Calculated properties

monoclinic CaSb2O4 in C2/m by r2SCAN+rVV10 and r2SCAN => position of the strongest infrared absorption band 238 1/cm, IR intensity of the most intense mode 2266 km/mol, ΣI_IR 5705 km/mol, wavenumber of the highest-lying longitudinal polar phonon 762 1/cm
tetragonal CsPb2Cl5 in I4/mcm by r2SCAN+rVV10 and r2SCAN => position of the strongest infrared absorption band 86 1/cm, IR intensity of the most intense mode 736 km/mol, ΣI_IR 1486 km/mol, wavenumber of the highest-lying longitudinal polar phonon 221 1/cm
Rh2O3(II) by r²SCAN => position of the strongest infrared absorption band 557 1/cm, IR intensity of the most intense mode 305 km/mol, ΣI_IR 1415 km/mol, wavenumber of the highest-lying longitudinal polar phonon 667 1/cm
monoclinic Ba2Mg2P3 (barium magnesium phosphide) in C2/m by r2SCAN+rVV10 and r2SCAN => position of the strongest infrared absorption band 291 1/cm, IR intensity of the most intense mode 495 km/mol, ΣI_IR 3513 km/mol, wavenumber of the highest-lying longitudinal polar phonon 371 1/cm